Simulation summary

SiGe3N4O2 (P1); B3LYP (remark: doubtful: it includes the strain energy of another functional's geometry); mixing energy relative to Si2N2O and Ge2N2O in the Cmc21 structure: 2.394 meV per atom